Simulation summary

| Formula | Space group | Functional | Result |
|---|---|---|---|
| RbAu₃Te₂ | P-3m1 | r2SCAN+rVV10 | compression modulus 18 GPa |
| Sb₄H₃Cl₉ | Pm | r2SCAN+D4 | ΔEf -0.74 eV atom⁻¹ |
| CsRbTe | Pnma | r2SCAN+rVV10 | mean atomic volume 47.6 A^3/atom |
| HfSe₂S₃ | P2₁/m | r2SCAN+rVV10 | net magnetization 0.00 μB/atom |